Simulation summary

formula & space group & functional & result \\
\hline
BaCaTiO₄ & P2₁/m, #11 & DFT (r2SCAN) & nearest-neighbour Ti–O distance 1.78 angstrom; nearest-neighbour Ca–O distance 2.32 angstrom; nearest-neighbour Ba–O distance 2.54 angstrom \\
SrNi₂As₂ & P4/nmm, #129 & DFT (r2SCAN) & resistivity × MFP, worst axis 33.7 ×10⁻¹⁶ Ω m² \\
Nb₂Pd₉Bi & P4/mmm, #123 & DFT (r2SCAN) & absorptive part ε2 of the interband dielectric function averaged from 800 to 2500 nm 48 \\
NiRu₄Ga₅ & P4/mmm, #123 & DFT (r2SCAN) & ε″ (interband, 3 eV) 10; ε″ (interband, 5 eV) 6.5 \\
Na₂SrHgBr₆ & R3, #146 & r2SCAN+rVV10 & enthalpy of formation -1.55 eV atom⁻¹ \\
MnScInTe₃ & Cmcm, #63 & r2SCAN+rVV10 & stiffness coefficient c44 3.2 GPa; stiffness coefficient c55 22.7 GPa; stiffness coefficient c66 25.5 GPa \\
Cs3Ca2Br4Cl3 & Immm & r2SCAN+rVV10 shifted to the HSE06 gap & zero-frequency electronic refractive index 1.68; electronic dielectric constant 2.82; refractive index n (λ = 589 nm) 1.70; optical birefringence (λ → ∞) 0.010; optical anisotropy Δn (589 nm) 0.011; Abbe's number 40 \\
Fr₅HBr₄ & I4/mmm, #139 & r2SCAN+rVV10 & enthalpy of formation -1.57 eV atom⁻¹ \\